DFT results

Ta2Se in P4/nmm, no. 129 by r2SCAN+rVV10, from the optical spectrum → Drude plasma frequency 2.88 eV
monazite-type bismuth orthophosphate by r²SCAN → magnetization M 0.0 μB/atom